1. La5Ru2Sn (Fmmm, orthorhombic): LDA electronic density of states near the Fermi level (within about 0.4 eV) 0.896 states/eV per atom
2. In5NP2Sb2(11-20) surface (R3m, rhombohedral), t_film = 4.2 Å: GGA-PBEsol theoretical smallest valence-to-conduction band gap at the same k-point 1.494 eV
3. ordered Mg0.5Hg0.5SiP2 (I-4, tetragonal), silver dopant on a magnesium site, 1/8 substitution: HSE theoretical max. energy gap near E_F 1.461 eV, net spin magnetic moment per cell 1 Bohr magnetons, maximum site-projected spin moment 0.127 Bohr magnetons
4. VNi2Ge, thin (010)-oriented layer, approximately 8 Å thick, indexed in the ordered unit cell, with Co on the outermost Ni sites: r²SCAN electronic density of states near the Fermi level (within about 0.2 eV) 0.908 states/eV per atom
5. VPtGa(100) surface (I4mm, tetragonal), t_film = 9.7 Å: GGA-PBEsol work function Φ 4.39 eV
6. Hf2TaC2N (P3m1), neutral Hf vacancy (next to 3 C and 3 N), 54-atom cell, from the pure elements: r²SCAN+SOC (remark: doubtful: it includes the strain energy of another functional's geometry) defect formation enthalpy ΔH_f 4.35 eV
7. Sr2TiRuO6 (Fm-3m, cubic): r²SCAN near-E_F spin polarization -98.41 %, maximum site-projected spin moment 1.248 Bohr magnetons
8. SnGeS2Se2 (Cm), sheet, 2 layers: PBEsol+D3(BJ) theoretical electronic band gap 0.29 eV
9. UAuSn(11-20) surface (P63/mmc, hexagonal), t_film = 10.0 Å: N12 electronic density of states near the Fermi level (within about 0.2 eV) 1.342 states/eV per atom, near-E_F spin polarization 62.36 %, maximum site-projected spin moment 2.960 Bohr magnetons
10. La3Ir(100) surface (Pnma, orthorhombic), t_film = 11.0 Å: HSEsol+SOC work function Φ 2.91 eV
11. Mg2Ir3Zn3 (Amm2, orthorhombic), cobalt dopant on an iridium site (site 2 of 2), 1/9 substitution: HSE (remark: doubtful: the run may have ended in a false, metastable or unconverged electronic or spin state) electronic density of states near the Fermi level (within about 0.4 eV) 0.258 states/eV per atom, near-E_F spin polarization -0.21 %, net spin magnetic moment per cell 1.921 Bohr magnetons, maximum site-projected spin moment 2.016 Bohr magnetons
12. Hf2WTiO8 (Imm2, orthorhombic): MS1 (remark: doubtful: it includes the strain energy of another functional's geometry) E_form -3.00 eV atom⁻¹
13. YRh2B2C(100) surface (I4/mmm, tetragonal), t_film = 7.5 Å: r²SCAN mean nearest-neighbour distance 1.876 Å, height difference between the highest and lowest nuclei in the film 5.700 Å, shortest interatomic contact 1.457 Å
14. Ta2GaC MAX phase, manganese dopant on a tantalum site, 1/16 substitution: HSE ΔE_sub 1.48 eV
15. TiPdNiAu(100) surface (I-4m2, tetragonal), t_film = 9.6 Å: GGA-PBEsol surface energy per unit area 2.23 J/m^2
16. CuAl2Se4(101) surface (I-42m, tetragonal), t_film = 19.1 Å: r²SCAN+SOC electronic density of states near the Fermi level (within about 0.2 eV) 0.666 states/eV per atom